DFT results

Compound	Symmetry	Case	Functional	Calculated band gap [eV]	lab value
Zn2SeTe	P3m1, trigonal	-1.2% axial strain in the [0001] direction	HSE06@PBE	1.4	unstrained ZnSe0.5Te0.5 (alloy, F-43m): band gap 2.12 eV
wurtzite zinc oxide	P6_3mc, hexagonal	-	GGA-PBE	0.7	band gap 3.2 eV (300 K)
GeSc2S2Te2	Cm, monoclinic	pressure: 4 GPa	HSE06 hybrid DFT	0.5	-
intermetallic CuBi	R-3m, rhombohedral	-	DFT-LDA	0.0	CuBi (phase not stated): band gap 0 eV (a metal, no gap)
alpha-quartz-type carbon dioxide	-	pressure: 10 GPa	GLLB-SC	10.2	-
YSnSbS4	-	free-standing 2D crystal	r2SCAN meta-GGA	1.1	-
Hg2Zn6S7Se	P3m1, trigonal	(11-20) biaxial strain, ε = +2%	mBJ	1.8	-
tin germanide (SnGe3)	R3m, rhombohedral	-1.5% axial strain in the [11-20] direction	PBE+D3	0.0	-